Compound & Space group & Case & Functional & Result \\
\hline
Ti2V3C4 & C2/m, #12 & - & DFT-PBEsol & density of states within about 0.2 eV of the Fermi level 0.420 states/eV per atom; shear modulus (Hill average) 161.8 GPa; Young's modulus (Hill average) 396.6 GPa; Poisson's ratio (Hill average) 0.226; longitudinal speed of sound in a polycrystal 9.155 km/s; transverse speed of sound in a polycrystal 5.448 km/s \\
PtSeTe & P21/m, #11 & - & PET-OMAD-S (machine-learned potential) & formation energy -0.38 eV per atom \\
Nb2V3Mo2 & R-3m & - & SevenNet-0 (machine-learned potential) & volume 15.6 Å³ per atom \\
Pt2Al(100) surface & Pnma, #62 & 8.1 Å film & mBEEF & work function 4.90 eV \\